## Mg4Ir7As6 (space group Im-3m)
RPBE results
carbon adsorption energy calculated with the RPBE functional: 2.65 eV

## Cu2Sb-type Mn2Sb
DFT (r2SCAN) results
remark: the magnetic order is undecided
net magnetization: 0.3 μ_B/atom
experiment: saturation moment per atom 0.624 μB (Cu2Sb (C38) type, extrapolated to 0 K, magnetization)

## HfZrC (space group #216)
DFT (r2SCAN) results
E_form: -0.8 eV/atom

## Ca6Mg23 (space group Fm-3m), interstitial H
DFT (r2SCAN) results
binding energy for single-H insertion: 0.57 eV
ΔV on adding one H atom: -10.0 Å3
change in total magnetization of the cell upon insertion of one H atom: 0.00 Bohr magnetons

## LiTlCd2Te4 (space group #121)
r2SCAN+rVV10 results
density ρ: 5.76 g/cm3
E_compound − E_competing phases: 32 meV atom⁻¹
atomisation energy per atom: 2.60 eV/atom

## Pm30CdN30S (space group R-3)
DFT (r2SCAN) results
atomic volume: 17 Å3/atom

## MgNiTi3O8 (space group R-3m)
r2SCAN+U results
B0: 113 GPa

## LiLa2YTa2O8F4 (space group #13)
DFT (r2SCAN) results
B0: 105 GPa

## ordered Rb0.5K0.5Sn (space group #142)
r2SCAN+rVV10 results
B0: 15 GPa

## ZrFe4P2 (space group #136)
DFT (r2SCAN) results
formation energy E_f of the most favorable swap defect between two different elements: 4.01 eV

## Na3BaMo4O12 (space group #204)
DFT (r2SCAN) results
remark: the magnetic order is undecided
maximum magnetic moment on an individual atom: 0.10 Bohr magnetons
magnetization: 0.04 T
magnitude of the spin polarisation of the Fermi-level density of states: 8 %
energy by which FM order is favored over the best competing order: 3 meV per magnetic atom

## ScZr2Ir3SnTe2 (space group #8)
hybrid DFT (HSE06) results
calculated direct band gap: 1.24 eV

## (0001) CaHf4CN4 surface (space group #166)
DFT (r2SCAN) results
remark: on (0001), with the saddle 0.26 eV below the gas
NH3 dissociation barrier starting from the gas-phase molecule at the r2SCAN level: 0.00 eV

## PrGaO3 (space group #167)
hybrid DFT (HSE06) results
E_form: -2.7 eV/atom

## SnSiO3 (space group P21/c)
hybrid DFT (HSE06) results
atomic volume: 16 Å3/atom

## HfCl4 (space group #13)
r2SCAN+rVV10 results
modulus of elasticity in shear: 8 GPa
E-modulus: 21 GPa